formula  functional  shortest Cu-Cu distance [Å]
Σ65 (740)[001] symmetric tilt grain boundary in fcc Cu  r2SCAN  2.27